DFT results

HSE06 run on an O vacancy with added 2 H near the interface of amorphous Al2O3 on bixbyite In2O3(001), 7.3 Å into the bixbyite In2O3 from interface 1 (remark: one site in one model; not checked against measurements) finished: total energy gain from adding 2 free H atoms, charge state +2 throughout = 4.91 eV, binding energy (positive if bound) relative to 2 free H atoms (Fermi level at the CBM of bixbyite In2O3) = 4.91 eV
r2SCAN run on missing O atom with 2 H atoms added, near the boundary of amorphous HfO₂ on amorphous InGa₃Zn₂O₈, within non-crystalline HfO₂, 5.8 Å from interface no. 1 (remark: one site in one model; a lower structure may be missing; not checked against measurements) finished: total energy gain from adding 2 free H atoms, charge state +2 throughout = 4.82 eV
r2SCAN run on an O vacancy with added 2 H near the interface of amorphous Al2O3 on amorphous InGaZnO4, 0.2 Å into the amorphous InGaZnO4 from interface 1 (remark: one site in one model; a lower structure may be missing; the passivant doesn't stay bonded at the defect; an unsure charge correction; its depth differs with its charge; not checked against measurements) finished: total binding energy with respect to 2 isolated H atoms (positive = stable), Fermi level at the a-InGaZnO₄ valence band edge = 8.44 eV, E_b relative to 2 free H atoms (positive if bound), E_F at midgap of a-InGaZnO₄ = 6.93 eV
r2SCAN run on missing O atom with 2 H atoms added, near the boundary of amorphous Al₂O₃ on amorphous SiO₂, within non-crystalline Al₂O₃, 2.1 Å from interface no. 1 (remark: one site in one model; an unsure charge correction; a lower structure may be missing; not checked against measurements) finished: total energy gain from adding 2 free H atoms, charge state +2 throughout = 4.47 eV, E_b relative to 2 free H atoms (positive if bound), E_F at midgap of a-Al₂O₃ = 4.47 eV
r2SCAN run on missing O atom with 2 H atoms added, near the boundary of amorphous HfO₂ on amorphous In₃GaZn₂O₈, within non-crystalline In₃GaZn₂O₈, 0.5 Å from interface no. 2 (remark: one site in one model; the defect moves or rebonds away from this site; a lower structure may be missing; the passivant doesn't stay bonded at the defect; its depth differs with its charge; not checked against measurements) finished: total binding energy with respect to 2 isolated H atoms (positive = stable), Fermi level at the a-In₃GaZn₂O₈ valence band edge = 7.18 eV, E_b relative to 2 free H atoms (positive if bound), E_F at midgap of a-In₃GaZn₂O₈ = 6.00 eV, energy released on binding 2 free H atoms, for E_F = E_CBM of amorphous In₃GaZn₂O₈ = 4.82 eV
HSE06 run on missing O atom with 2 H atoms added, near the boundary of amorphous HfO₂ on amorphous InGaZn₄O₇, within non-crystalline InGaZn₄O₇, 1.8 Å from interface no. 1 (remark: one site in one model; not checked against measurements) finished: total energy gain from adding 2 free H atoms, charge state 0 throughout = 4.59 eV
r2SCAN run on a Si vacancy with added 2 H near the interface of Si3N4 on Si(001), 3.8 Å into the Si from interface 1 (remark: one site in one model; the defect moves or rebonds away from this site; includes a wider rearrangement of the stack; not checked against measurements) finished: total energy gain from adding 2 free H atoms, charge state 0 throughout = 5.75 eV, total energy gain from adding 2 free H atoms, charge state -2 throughout = 5.21 eV, binding energy (positive if bound) relative to 2 free H atoms (Fermi level at the VBM of Si) = 5.91 eV, binding energy (positive if bound) relative to 2 free H atoms (Fermi level at the CBM of Si) = 5.51 eV
HSE06 run on Ga vacancy with added 2 H near the interface of amorphous SiO2 on amorphous InGaZnO4 (model 2), within non-crystalline InGaZnO₄, 2.4 Å from interface no. 1 (remark: one site in one model; includes a wider rearrangement of the stack; the defect moves or rebonds away from this site; not checked against measurements) finished: total energy gain from adding 2 free H atoms, charge state +1 throughout = 8.02 eV, E_b relative to 2 free H atoms (positive if bound), E_F at midgap of a-InGaZnO₄ = 8.02 eV
HSE06 run on missing O atom with 2 H atoms added, near the boundary of amorphous Al₂O₃ on amorphous InGa₃Zn₂O₈, within non-crystalline Al₂O₃, 5.2 Å from interface no. 1 (remark: one site in one model; a lower structure may be missing; the passivant doesn't stay bonded at the defect; not checked against measurements) finished: total binding energy with respect to 2 isolated H atoms (positive = stable), Fermi level at the a-InGa₃Zn₂O₈ valence band edge = 10.59 eV, E_b relative to 2 free H atoms (positive if bound), E_F at midgap of a-InGa₃Zn₂O₈ = 7.73 eV
r2SCAN run on an O vacancy with added 2 H near the interface of amorphous HfO2 on amorphous In2O3, 0.6 Å into the amorphous In2O3 from interface 1 (remark: one site in one model; a lower structure may be missing; the passivant doesn't stay bonded at the defect; not checked against measurements) finished: total energy gain from adding 2 free H atoms, charge state +2 throughout = 6.37 eV
HSE06 run on an O vacancy with added 2 H near the interface of amorphous Al2O3 on amorphous In3GaZn2O8, 5.2 Å into the amorphous Al2O3 from interface 1 (remark: one site in one model; a nearby site is lower; a lower state of another sort isn't counted; a lower structure may be missing; the passivant doesn't stay bonded at the defect; not checked against measurements) finished: total binding energy with respect to 2 isolated H atoms (positive = stable), Fermi level at the a-In₃GaZn₂O₈ valence band edge = 8.72 eV, E_b relative to 2 free H atoms (positive if bound), E_F at midgap of a-In₃GaZn₂O₈ = 6.46 eV
HISS run on regular As-As bond with added 2 H near the interface of Al2O3 on As-terminated In0.5Ga0.5As(001), top interface Al₂O₃/In₀.₅Ga₀.₅As(001) with As termination, no. 1, 1.2 Å on the In₀.₅Ga₀.₅As side (remark: one site in one model; not checked against measurements) finished: total energy gain from adding 2 free H atoms, charge state +1 throughout = 4.47 eV, total energy gain from adding 2 free H atoms, charge state 0 throughout = 4.40 eV, binding energy (positive if bound) relative to 2 free H atoms (Fermi level at the CBM of In0.5Ga0.5As) = 4.40 eV